With RPBE on rescaled r2SCAN geometries, we obtain for S trapped at a vacancy of C in WC (P-6m2) (remark: not checked against measurements) a base-10 logarithm of the number of vacancies per host atom needed to bind half of the sulfur atoms at 100 °C of -96.5, a base-10 logarithm of the number of vacancies per host atom needed to bind half of the sulfur atoms at 400 °C of -53.2 and a base-10 logarithm of the number of vacancies per host atom needed to bind half of the sulfur atoms at 800 °C of -33.1.
Calculations on Pt2Si (I4/mmm) with RPBE on rescaled r2SCAN geometries (remark: not checked against measurements) yield an area-normalized bulk ballistic conductance G_bal/A along [100] at 300 K of 0.489 ×10¹⁵ S/m².